{"formula": "amorphous In-Ga-Zn oxide (In:Ga:Zn = 2:2:1)", "case": "O atom (neighbours Ga at 1.87 Å (which has 4 O), Zn at 2.03 Å (4 O), In at 2.26 Å (6 O), In at 2.61 Å (6 O)), defect-free, quenched sample 8, 1 eV broadening, energy scale calibrated to ZnO's measured peak", "xc": "LAK with a full core hole on r2SCAN geometries", "remark": "not checked against measurements; a learned potential made the glass", "O K-edge absorption cross section at the 1st of 3 peaks [Mb]": 1.15, "oxygen K-edge photoabsorption cross section at peak 2 of 3 [Mb]": 0.87, "absolute height of the 3rd of 3 oxygen K-edge absorption peaks [Mb]": 0.31}
{"formula": "amorphous indium gallium zinc oxide with an atomic ratio of In:Ga:Zn = 2:1:1", "case": "mean spectrum of 8 random O atoms, non-defective cell, melt-quench realization 5, spectrum broadened by 1 eV, photon energies calibrated using the experimental ZnO peak", "xc": "LAK with a full core hole on r2SCAN geometries", "remark": "not checked against measurements; a learned potential made the glass", "O K-edge peak absorption cross section (single peak) [Mb]": 0.97}
{"formula": "non-crystalline InGaZnO4 formed by cooling at 3 kelvin per picosecond", "case": "O atom (neighbours Zn at 1.88 Å (which has 4 O), Zn at 1.93 Å (4 O), Zn at 2.11 Å (4 O), In at 2.13 Å (3 O); 2.5 Å from the defect) at an O vacancy (charge 0; the missing O was bonded to 2 In and 2 Zn; nearest metals In at 1.9 Å, In at 1.9 Å, Zn at 2.2 Å, Zn at 2.3 Å and Ga at 3.4 Å), 1 eV line broadening, absolute energy scale set by the measured peak of ZnO", "xc": "r2SCAN with a full core hole", "remark": "not checked against measurements; a learned potential made the glass", "O K-edge absorption cross section at the 1st of 4 peaks [Mb]": 1.05, "oxygen K-edge photoabsorption cross section at peak 2 of 4 [Mb]": 0.86, "absolute height of the 3rd of 4 oxygen K-edge absorption peaks [Mb]": 0.75, "O K-edge absorption cross section at the 4th of 4 peaks [Mb]": 0.50}
{"formula": "amorphous indium gallium zinc oxide with an atomic ratio of In:Ga:Zn = 4:1:1", "case": "O atom (neighbours Zn at 1.99 Å (which has 4 O), In at 2.14 Å (5 O), In at 2.23 Å (6 O), In at 2.34 Å (6 O)), non-defective cell, melt-quench realization 6, spectrum broadened by 1 eV, photon energies calibrated using the experimental ZnO peak", "xc": "r2SCAN with a full core hole", "remark": "not checked against measurements; a learned potential made the glass", "O K-edge absorption cross section at the 1st of 3 peaks [Mb]": 0.89, "oxygen K-edge photoabsorption cross section at peak 2 of 3 [Mb]": 0.96, "absolute height of the 3rd of 3 oxygen K-edge absorption peaks [Mb]": 0.65}
{"formula": "a-In-Zn-O (cation ratio In:Zn = 1:2)", "case": "O atom (neighbours Zn at 1.90 Å (which has 4 O), Zn at 2.01 Å (5 O), In at 2.10 Å (5 O)), non-defective cell, melt-quench realization 1, spectrum broadened by 1 eV, photon energies calibrated using the experimental ZnO peak", "xc": "r2SCAN with half a core hole", "remark": "not checked against measurements; a learned potential made the glass", "O K-edge absorption cross section at the 1st of 4 peaks [Mb]": 0.99, "oxygen K-edge photoabsorption cross section at peak 2 of 4 [Mb]": 0.70, "absolute height of the 3rd of 4 oxygen K-edge absorption peaks [Mb]": 0.77, "O K-edge absorption cross section at the 4th of 4 peaks [Mb]": 0.64}
{"formula": "amorphous indium gallium zinc oxide with an atomic ratio of In:Ga:Zn = 2:1:2", "case": "O atom (neighbours Zn at 1.92 Å (which has 4 O), Zn at 1.95 Å (4 O), Zn at 1.96 Å (4 O), In at 2.13 Å (5 O)), non-defective cell, melt-quench realization 5, spectrum broadened by 1 eV, photon energies calibrated using the experimental ZnO peak", "xc": "r2SCAN with a full core hole", "remark": "not checked against measurements; a learned potential made the glass", "O K-edge absorption cross section at the 1st of 4 peaks [Mb]": 1.00, "oxygen K-edge photoabsorption cross section at peak 2 of 4 [Mb]": 0.79, "absolute height of the 3rd of 4 oxygen K-edge absorption peaks [Mb]": 0.78, "O K-edge absorption cross section at the 4th of 4 peaks [Mb]": 0.53}
{"formula": "a-In-Ga-O (cation ratio In:Ga = 1:1)", "case": "O atom (neighbours In at 2.04 Å (which has 5 O), In at 2.06 Å (6 O), In at 2.10 Å (5 O); 2.69 Å from the defect) at an O vacancy (charge 0; the missing O was bonded to 3 In and 1 Ga; nearest metals In at 1.7 Å, Ga at 1.8 Å, In at 2.2 Å, In at 2.6 Å and Ga at 3.0 Å), 1 eV line broadening, absolute energy scale set by the measured peak of ZnO", "xc": "r2SCAN with a full core hole", "remark": "not checked against measurements; a learned potential made the glass", "O K-edge absorption cross section at the 1st of 3 peaks [Mb]": 0.91, "oxygen K-edge photoabsorption cross section at peak 2 of 3 [Mb]": 0.68, "absolute height of the 3rd of 3 oxygen K-edge absorption peaks [Mb]": 0.63}
{"formula": "a-In-Ga-O (cation ratio In:Ga = 2:1)", "case": "O atom (neighbours In at 2.06 Å (which has 5 O), In at 2.15 Å (6 O), In at 2.20 Å (6 O), In at 2.36 Å (6 O)), non-defective cell, melt-quench realization 3, spectrum broadened by 1 eV, photon energies calibrated using the experimental ZnO peak", "xc": "LAK with a full core hole on r2SCAN geometries", "remark": "not checked against measurements; a learned potential made the glass", "O K-edge absorption cross section at the 1st of 3 peaks [Mb]": 0.96, "oxygen K-edge photoabsorption cross section at peak 2 of 3 [Mb]": 0.68, "absolute height of the 3rd of 3 oxygen K-edge absorption peaks [Mb]": 0.82}